DFT results

orthorhombic Zr3HfS8 in Amm2, no. 38 by r2SCAN meta-GGA => mean electron mass 0.24 electron masses
tetragonal Cd2SSe in P-4m2, no. 115 by DFT (PBE) => density 4.997 g/cm³, mean distance to the nearest neighbour 2.606 Å, lattice constant a 4.289 Å, lattice constant c 6.067 Å, mean distance from the Cd site to its 4 nearest neighbours 2.627 Å